Task: estimate the DFT-PBEsol result for the (11-20) surface of TaSiC2 (R3m) (9.6 Å film).
Answer: density of states within about 0.2 eV of the Fermi level 0.258 states/eV per atom

Q: What does DFT-PBE give for monoclinic Ni3Bi4 (C2/m)?
A: The shortest distance between two atoms is 2.712 Å.